[rVV10] Nb1 S2 Te2 W1, sheet, both in-plane lattice constants changed by -1%: calculated E_gap = 0.00 eV
[HSE06@PBE] CsH2PO4 in P21/m, +0.75% biaxial strain in the (001) plane: calculated E_gap = 6.83 eV
[LDA] trigonal Pt1 S5 Se1 Sn2 in P3m1, no. 156, -1% [0001] uniaxial strain: calculated E_gap = 0.29 eV
[PBE] tetragonal Ge1 Sc2 Se4 in I-4m2, no. 119: calculated E_gap = 0.52 eV
[WC] SiSn in Fm-3m: calculated E_gap = 0.00 eV
[HSE06@PBE] α-quartz GeO2, +2% (0001) biaxial strain: calculated E_gap = 5.23 eV [experiment: unstrained GeO2 (hexagonal, quartz type, P3121): band gap 6.6 eV]
[r2SCAN] monoclinic In8 S1 Se6 Te1 in Cm, no. 8, +1.6% (100) biaxial strain, out-of-plane dimension fixed: calculated E_gap = 0.61 eV
[PBE0@PBE] PbHgS2 in R3m: calculated E_gap = 2.08 eV
[HSE06@PBE] monoclinic Al3 As7 Ga4 in Cm, no. 8, +2.4% (100) biaxial strain, out-of-plane dimension fixed: calculated E_gap = 1.45 eV
[optB88-vdW] BaVS3 in P63/mmc: calculated E_gap = 0.00 eV
[GW (G₀W₀@PBE)] monoclinic Ge1 O6 Si2 in C2, no. 5, +1% [010] uniaxial strain: calculated E_gap = 7.73 eV
[PBE0@PBE] rhombohedral C1 Ca1 O3 in R-3c, no. 167, at 5 gigapascals: calculated E_gap = 8.06 eV
[revPBE] tetragonal N1 Nb1 in I41md, no. 109: calculated E_gap = 0.33 eV [experiment: N1 Nb1 (δ, cubic, Fm-3m): band gap 0 eV (a metal, no gap)]
[rSCAN] monoclinic As1 In3 P2 in Cm, no. 8, Cm configuration, 39% heteroatomic pairs: calculated E_gap = 0.68 eV
[HSE06@PBE] corundum-type Ga2O3: calculated E_gap = 4.42 eV [experiment: band gap 5.1 eV (α, corundum)]
[PBE+D3(BJ)] monoclinic Hf3 S10 Zr2 in C2/m, no. 12: calculated E_gap = 0.75 eV
[WC] rhombohedral As1 F1 Mo1 in R3m, no. 160, +2.25% [1-100] uniaxial strain, lateral dimensions fixed: calculated E_gap = 1.02 eV
[PBE0@PBE] Ge3SiO8 in P2, -1% biaxial strain in the (001) plane: calculated E_gap = 5.43 eV
[GW (G₀W₀@PBE)] wurtzite MgO: calculated E_gap = 5.53 eV [experiment: MgO (Fm-3m): band gap 7.8 eV (direct)]
[PBEsol] PbCdS2 in Cm, -1.5% uniaxial strain along [001]: calculated E_gap = 0.94 eV
[LDA] orthorhombic Nb1 O4 Ru1 in Cmmm, no. 65: calculated E_gap = 0.00 eV
[LAK] rhombohedral Hf2 N5 Ta3 in R-3m, no. 166, cell parameters taken from Hf2W3N5: calculated E_gap = 0.00 eV
[r2SCAN0] MgCrO4 in Cmcm: calculated E_gap = 4.66 eV
[mBJ] MgZnO2 in Cm: calculated E_gap = 3.70 eV [experiment: Mg0.5Zn0.5O (alloy): band gap 4.5 eV (film, metastable solid solution)]